[r²SCAN] Cu3Ni3Sn2 (space group Fmmm), under biaxial strain of -3% in the (100) plane: first-shell Cu bond distance (max.) = 2.663 Å, ε⊥ (normal to the (100) plane) = 3.755 %
[PBEsol] CuCrO2 (space group Cmcm): first-shell Cu bond distance (max.) = 1.835 Å